Computed values

When AuMg$_3$Pd (Cmcm, orthorhombic) is calculated with r2SCAN+rVV10 (remark: doubtful: it includes the strain energy of another functional's geometry), the formation energy is -0.6 eV atom⁻¹. When a substitutional Cr impurity at the Nb site (Cr$_\text{Nb}$) in C$_4$NbTa$_2$V (R-3m, rhombohedral) (1 in 4) is calculated with PBEsol (remark: doubtful), the net spin magnetization integrated over the cell is 1.181 μB. When the (010) surface of strontium disulfide (C2/c, monoclinic) (6.7 Å film) is calculated with r2SCAN+rVV10, the ionisation energy is 4.1 eV. We ran PBEsol on a substitutional Si impurity at the B site (SiB) in BIn$_2$NP$_2$ (P3m1, trigonal) (1 in 4) and found that its average DOS within approximately ±0.4 eV of the Fermi level is 0.173 states/eV per atom. We ran PBEsol on Na2SrSnCl6 (R3) and found that its calculated largest energy gap near the Fermi level is 3.695 eV and its calculated gap between the highest occupied and lowest unoccupied levels is 3.695 eV. When a (101) film of Nb2Co (about 10 Å thick, with Fe for the outermost Co) is calculated with r2SCAN, the average DOS within approximately ±0.2 eV of the Fermi level is 1.091 states/eV per atom. We ran r2SCAN on a neutral vacancy on the La sublattice (VLa) in LaPt (Cmcm, orthorhombic) (24-atom cell) and found that its mean outward NN displacement Δr around the defect is 0.137 Å and its displacement d$_{max}$ of the most displaced host atom is 0.308 Å. We ran PET-OMat-S (machine-learned potential) on Mg$_3$Rh$_4$V (R-3m, rhombohedral) and found that its C44 is 61.76 GPa, its Poisson's ratio ν$_H$ in the Hill approximation is 0.293, its polycrystalline longitudinal sound velocity is 5.488 km s⁻¹, its transverse acoustic velocity v$_T$ in polycrystalline form is 2.969 km s⁻¹ and its Debye temperature derived from elastic moduli is 403.1 K.